Simulation summary

crystal	space group	case	theory	remark	result	experiment
Pb5Se4Te	C2/m	(110) surface, 8.2 Å film	DFT (r2SCAN)	-	E_vac − E_VBM 4.80 eV	-
ZrHfN2	#187	P-for-N substitution (PN), substitution level 1/18	SevenNet-0 (machine-learned potential)	-	ΔE_sub 2.86 eV	-
Zn2C(001) slab	#136	6.6 Å slab	PBEsol+D3(BJ)	-	computed band gap 0.00 eV	-
In2ZnTe4	#5	-	DFT-PBEsol	-	unit-cell parameter a 8.635 Å; lattice parameter b 12.29 Å; c-axis lattice parameter 6.110 Å; crystal density 5.828 g/cm^3; average nearest-neighbor distance ⟨dNN⟩ 2.696 Å; mean nearest-neighbour (NN) distance of indium for a coordination number of 4 2.810 Å	In2ZnTe4 (defect chalcopyrite, I-4): density 5.83 g/cm³
NiPtK4(11-20) slab	#166	10.7 Å slab	DFT-PBEsol	-	average nearest-neighbor distance ⟨dNN⟩ 3.155 Å; film thickness t from the outermost nuclear positions 8.104 Å; shortest interatomic distance 3.104 Å	-
In8AlGaP6As4	P1	-	PET-OMAD-S (machine-learned potential)	-	bulk modulus B0 62 GPa	-
MoC(10-10) slab	#194	5.0 Å slab	SevenNet-0 (machine-learned potential)	-	surface energy γ 2.07 J m-2	-
Si3GeO8	#12	-	SevenNet-0 (machine-learned potential)	-	average volume per atom 8.4 Å³/atom	-
SnTaS2	#194	Se-for-S substitution (SeS), substitution level 1/16	r2SCAN+SOC	doubtful: it includes the strain energy of another functional's geometry	ΔE_sub 0.60 eV	-
vacancy-ordered double perovskite Cs2PtBr6	Fm-3m	(110) surface, 15.0 Å film	DFT (r2SCAN)	-	electron affinity χ 5.09 eV	-
Al4GaPAs4(11-20) slab	#160	6.0 Å slab	DFT-PBE	-	E_vac − E_VBM 5.35 eV	-
HgPb3SeTe3(010) slab	#38	6.1 Å slab	rSCAN	doubtful: it includes the strain energy of another functional's geometry	surface energy γ 0.38 J m-2	-